Simulation summary

[band alignment in G0W0 (on r2SCAN's bands)] BePbP2 in I-42d, (112) surface (remark: from the mean of two faces 0.9 eV apart; about 0.4 eV more on a face of like energy; a learned potential puts a cut that couldn't be used 0.07 J/m² lower): E_vac − E_VBM at the G0W0 level = 5.32 eV, depth of the G0W0 conduction band minimum below the vacuum level at the most stable surface = 4.52 eV
[band alignment in G0W0 (on r2SCAN's bands)] Bi2OTe2 in P4/nmm, (001) surface (remark: the crystal distorts in a learned potential): E_vac − E_VBM at the G0W0 level = 5.71 eV, G0W0 electron affinity = 4.86 eV, G0W0 driving force for photocatalytic hydrogen evolution at pH 7 = -0.84 eV, G0W0 driving force for oxygen evolution at pH 7 = 0.46 eV, lesser of the water reduction and oxidation margins at pH 7 from G_0W_0 band edges of the most stable face = -0.84 eV
[band alignment in G0W0 (on r2SCAN's bands)] Pb3(BO3)2 in P-1, (101) surface (remark: a learned potential puts a cut that couldn't be used 0.06 J/m² lower): E_vac − E_VBM at the G0W0 level = 6.28 eV, depth of the G0W0 conduction band minimum below the vacuum level at the most stable surface = 2.41 eV
[band alignment in G0W0 (on r2SCAN's bands)] K2CdSnO4 in P2/c, (10-1) surface: E_vac − E_VBM at the G0W0 level = 5.52 eV, depth of the G0W0 conduction band minimum below the vacuum level at the most stable surface = 1.66 eV